{"formula": "zinc-blende SiGe", "sg": "F-43m", "case": "interstitial Zn, an ordered alloy, charge +1, spin 1/2, about Td symmetry, nucleus: Zn with 4 Si at 2.50 Å and 6 Ge at 2.83 Å, part of the defect and with the most spin", "xc": "HSE06", "remark": "the isotropic part lacks core polarization", "⁶⁷Zn HFC tensor eigenvalue of least magnitude [MHz]": 798, "zinc-67 hyperfine interaction along the principal axis of intermediate coupling strength [MHz]": 798, "⁶⁷Zn HFC tensor eigenvalue of greatest magnitude [MHz]": 798}
{"formula": "wurtzite GaN", "sg": "P63mc", "case": "Be on Ga's site next to Zn on Ga's site, charge -1, spin 1/2, about C1 symmetry, nucleus: Zn with 4 N at 1.97 to 2.30 Å, part of the defect, 2.3 Å from the atom with the most spin", "xc": "HSE06", "remark": "the isotropic part lacks core polarization", "⁶⁷Zn HFC tensor eigenvalue of least magnitude [MHz]": -30.9, "zinc-67 hyperfine interaction along the principal axis of intermediate coupling strength [MHz]": -51.2, "⁶⁷Zn HFC tensor eigenvalue of greatest magnitude [MHz]": -51.7}